Simulation summary

(010) H₆O₂ZrF₆ surface (space group C2/c, monoclinic), terminated by 2 H, with 2 F beneath, from the bulk band edges; r²SCAN+rVV10; ionization energy: 9.3 eV